DFT results

Compound	Space group	System	Method	Result
CoNi3Cu2	P3m1	(11-20) facet, 6.2 Å slab	EAM (force field)	surface energy 1.96 J m-2
BaSrCdAs2	Cmc2_1	-	HSEsol	computed minimum vertical band gap 1.122 eV; reciprocal of the direction-averaged inverse hole effective mass 0.281 mₑ
Rb8SeSTe2	P2/m	-	MACE-MPA-0+D3(BJ) (machine-learned potential)	isotropic aggregate V_S 1.378 km s⁻¹; θ_D^el 128.9 K
KNaMg2P2	P4mm	neutral K-on-Na antisite, relative to the pure elements, supercell of 24 atoms	PBEsol	energy of formation -0.17 eV